## TiTa$_{4}$W$_{3}$ (Pmmm)
r²SCAN results
3d orbital population per Ti atom (occupied states): 2.8
E$_{F}$-referenced center of mass of the occupied Ti 3d partial DOS: -1.35 eV
5d orbital population per Ta atom (occupied states): 4.0
E$_{F}$-referenced center of mass of the occupied Ta 5d partial DOS: -2.03 eV
5d orbital population per W atom (occupied states): 5.0
E$_{F}$-referenced center of mass of the occupied W 5d partial DOS: -2.03 eV

## La3Rh2Ga4 (C2/m)
r²SCAN results
real part ε$_{1}$ of the complex permittivity for 633 nm light: -2.3
ε″(633 nm): 17